DFT results

[r2SCAN+rVV10] GeEt4 adsorbed on bare Cu(111), molecular adsorbate, areal density 0.67 nm⁻²: Q_Bader(adsorbate), net = -0.03 e, work function change upon adsorption = -0.57 eV
[r2SCAN+rVV10] CO adsorbed on an amorphous Si2N2O surface terminated with 1.7 NH2, 3.4 OH and 3.4 NH groups per nm², molecular adsorbate, areal density 0.85 nm⁻² (remark: one small patch, and a learned potential made the glass; the surface is metastable, as it has a lower form; at best metastable, as a reacted form is lower in r2SCAN+rVV10): Q_Bader(adsorbate), net = -0.01 e, vacuum level shift ΔE_vac due to adsorption = -0.01 eV
[r2SCAN+rVV10] ZnEt2 adsorbed on hydroxylated α-Al2O3(0001), with 15.3 bridging OH per nm², coverage 0.73 per nm², intact: Q_Bader(adsorbate), net = -0.03 e, vacuum level shift ΔE_vac due to adsorption = 0.50 eV
[r2SCAN+rVV10] atomic F adsorbed on hydroxylated monoclinic HfO2(-111), with 2.3 terminal OH, 2.3 bridging OH and 2.3 H2O per nm², coverage 0.76 per nm²: Q_Bader(adsorbate), net = -0.77 e, vacuum level shift ΔE_vac due to adsorption = 0.19 eV, adsorbate spin magnetic moment from Hirshfeld partitioning (absolute value) = 0.00 μ_B
[r2SCAN+rVV10] SiMe3(NMe2) adsorbed on α-cristobalite SiO2(101) with 4.9 Si-CH3 per nm², molecular adsorbate, areal density 0.61 nm⁻²: Q_Bader(adsorbate), net = 0.02 e, vacuum level shift ΔE_vac due to adsorption = -0.04 eV
[rev-vdW-DF2] CHCCHC/Ru(10-11) adsorption system: adsorbate net charge from Bader charge analysis = -1.02 e, work function change upon adsorption at one adsorbate per 0.93 nm² = -0.41 eV, highest-frequency harmonic mode of the adsorbate = 3054 1/cm
[r2SCAN+rVV10] SiH2I2 on an otherwise clean Ir(111) surface, molecular adsorbate, areal density 0.98 nm⁻² (remark: at best metastable, as a reacted form is lower in r2SCAN+rVV10): Q_Bader(adsorbate), net = 0.36 e, work function change upon adsorption = -1.46 eV
[r2SCAN+rVV10] F2/fluorinated w-ZnO(10-10) (11.9 F nm⁻²), molecular adsorbate, areal density 0.75 nm⁻² (remark: the surface is metastable, as it has a lower form; at best metastable, as a reacted form is lower in r2SCAN+rVV10): Q_Bader(adsorbate), net = -0.03 e, vacuum level shift ΔE_vac due to adsorption = -0.03 eV
[rev-vdW-DF2] Rh(CH3NC(CH3)NCH2)(CO)2 adsorbed on Rh(111) precovered with 23.5 B per nm², 1.57 nm² cell (remark: the surface itself rearranges; the layer rearranges into a lower form than its reference; an adsorbed state may be short-lived; the search may have missed a lower arrangement of the layer): adsorbate net charge from Bader charge analysis = -0.76 e, adsorption-induced work function change = -0.99 eV, highest-frequency harmonic mode of the adsorbate = 3059 1/cm
[r2SCAN+rVV10] MeOH adsorbed on hydroxylated anatase TiO2(001), with 4.7 terminal OH per nm², molecular adsorbate, areal density 0.78 nm⁻² (remark: the real surface's reconstruction is left out): Q_Bader(adsorbate), net = 0.04 e, vacuum level shift ΔE_vac due to adsorption = -0.06 eV
[r2SCAN+rVV10] tricarbonyl(2,3-dimethylbutadiene)ruthenium adsorbed on TiN(111), with a full layer of NH in the places of the next N, molecular adsorbate, areal density 1.08 nm⁻² (remark: an idealized termination): Q_Bader(adsorbate), net = -0.02 e, work function change upon adsorption = 0.24 eV
[rev-vdW-DF2] adsorbed H2 on Mo(110) (cyclopentadienyl precoverage 2.3 nm⁻²), lateral cell area: 1.75 nm² (remark: an adsorbed state may be short-lived): adsorbate net charge from Bader charge analysis = -0.20 e, adsorption-induced work function change = 0.09 eV, highest-frequency harmonic mode of the adsorbate = 2385 1/cm
[r2SCAN+rVV10] MoO2Cl2 on 1 ML H-capped 4H-SiC(0001) (one H atop each top Si), molecular adsorbate, areal density 1.02 nm⁻²: Q_Bader(adsorbate), net = -0.02 e, vacuum level shift ΔE_vac due to adsorption = 0.19 eV
[rev-vdW-DF2] SiBr3 adsorbed on Si-terminated t-MoSi2(112): adsorbate net charge from Bader charge analysis = -0.30 e, work function change upon adsorption at one adsorbate per 1.24 nm² = 0.41 eV, highest-frequency harmonic mode of the adsorbate = 431 1/cm
[r2SCAN+rVV10] Ta(NMe2)5 adsorbed on Si(100)-(2×1), with one Cl on each dimer atom, coverage 0.85 per nm², intact (remark: the gap nearly closes, so it's sensitive to the cell and method): Q_Bader(adsorbate), net = 0.06 e, vacuum level shift ΔE_vac due to adsorption = -0.39 eV
[rev-vdW-DF2] adsorbed CH2CCHC on CoSi(100) (mixed Co/Si termination, 13.7 Si/nm² preadsorbed), lateral cell area: 1.17 nm²: adsorbate net charge from Bader charge analysis = -2.01 e, adsorption-induced work function change = -0.21 eV, highest-frequency harmonic mode of the adsorbate = 3113 1/cm
[rev-vdW-DF2] CHC adsorbed on Al/Rh-terminated RhAl(110): adsorbate net charge from Bader charge analysis = -1.20 e, work function change upon adsorption at one adsorbate per 1.01 nm² = -0.17 eV, highest-frequency harmonic mode of the adsorbate = 3074 1/cm
[rev-vdW-DF2] SiH2I adsorbed on Ni/Si-terminated NiSi(111): adsorbate net charge from Bader charge analysis = -0.07 e, work function change upon adsorption at one adsorbate per 1.16 nm² = 0.00 eV, highest-frequency harmonic mode of the adsorbate = 2154 1/cm
[r2SCAN+rVV10] CHF3 adsorbed on Ge(100)-(2×1), with one H on each dimer atom, coverage 0.78 per nm², intact: Q_Bader(adsorbate), net = -0.04 e, vacuum level shift ΔE_vac due to adsorption = 0.01 eV
[rev-vdW-DF2] AlH(acac) adsorbed on Al-terminated RuAl(100), acac: acetylacetonate: adsorbate net charge from Bader charge analysis = -1.16 e, work function change upon adsorption at one adsorbate per 1.07 nm² = 0.23 eV, highest-frequency harmonic mode of the adsorbate = 3053 1/cm
[r2SCAN+rVV10] phenol adsorbed on bare NiAl(110), molecular adsorbate, areal density 1.08 nm⁻²: Q_Bader(adsorbate), net = -0.10 e, work function change upon adsorption = -0.83 eV
[r2SCAN+rVV10] NMe3 adsorbed on bare θ-TaN(0001), ending in Ta, coverage 1.12 per nm², intact (remark: the surface is metastable, as it has a lower form): Q_Bader(adsorbate), net = -0.07 e, work function change upon adsorption = -1.40 eV
[r2SCAN+rVV10] HF on the (0001) face of β-Si3N4 carrying 6.0 Si–H and 6.0 NH per square nanometre, molecular adsorbate, areal density 0.67 nm⁻²: Q_Bader(adsorbate), net = -0.10 e, vacuum level shift ΔE_vac due to adsorption = 0.30 eV